Compound; Symmetry; Method; Result
Br₆HfRb₂; I4/m, #87; r2SCAN+rVV10; "highest vibration at Γ, without the longitudinal shift 210 cm⁻¹; strongest Raman line between 120 and 400 cm⁻¹ 210 cm⁻¹; scattering efficiency of the strongest Raman line between 120 and 400 cm⁻¹ 240.2 10⁻⁹ per cm and steradian; scattering efficiency of all the Raman lines between 120 and 400 cm⁻¹, longitudinal ones aside 240.7 10⁻⁹ per cm and steradian; share of the strongest Raman line between 120 and 400 cm⁻¹ in the area of all above 50 cm⁻¹, longitudinal ones aside 34 %"
BaNaP; P6̄2m, #189; r²SCAN; "highest vibration at Γ, without the longitudinal shift 212 cm⁻¹; frequency of the strongest infrared line 161 cm⁻¹; share of the strongest infrared line in the strength of all 43 %; strength of the strongest infrared line 575 km/mol per formula unit; strength per volume of all the infrared lines 15.79 km/mol per Å³"